Computed values

Task: estimate the TASK result for an N vacancy near the interface of SiO2 on Si3N4 (model 2) (0.4 Å into the amorphous SiO2 from interface 2, at a site bonded to 3 Si) (remark: one site in one model; includes a wider rearrangement of the stack; the defect moves or rebonds away from this site; the same calculation in HSE06 missed its lab check).
Answer: ε(+1/-1) − E$_{VBM}$, a-Si$_3$N$_4$ 1.93 eV